We ran TASK on S on O's site near the interface of amorphous HfO2 on monolayer WS2 (1.3 Å into the amorphous HfO2 from interface 1, at a site bonded to 3 Hf) (remark: one site in one model; includes a wider rearrangement of the stack; the same calculation in HSE06 missed its lab check) and found that its transition level above valence band of monolayer WS2 (+2/0) is 0.36 eV.